crystal	space group	theory	remark	result
CaGa<sub>4</sub>Pd<sub>2</sub>Si<sub>2</sub>Sr	C2, no. 5	PBEsol	-	DOS within ~0.2 eV of E<sub>F</sub> 0.294 states/eV per atom
Ga<sub>3</sub>NbTa<sub>4</sub>	I4/mmm, no. 139	HSE06	doubtful: it includes the strain energy of another functional's geometry	formation energy per atom -0.22 eV/atom